PBE0-D3(BJ) gives gaseous BH2(OMe) a B-H bond length (central atom to ligand) of 1.203 angstrom, a B-O bond length (central atom to ligand) of 1.339 angstrom, an intrinsic atomic orbital charge on the central B of 0.15 e and a QTAIM atomic charge q(B) at the central atom of 2.05 e. ωB97X-D3(BJ) gives gaseous BHEt⁻ (singlet, anion of: ethylhydridoboron) (remark: a ground state's spin is unsure) a distance between the central B atom and a coordinating H atom of 1.240 angstrom, a distance between the central B atom and a coordinating C atom of 1.599 angstrom and a C-B-H bond angle of 106 degrees.